Formula  Space group  System  Functional  D(E) averaged from about 0.4 eV below to about 0.4 eV above EF [states/eV per atom]
AgAu5Zn3Ga6  No. 12  far pair  GAM  0.369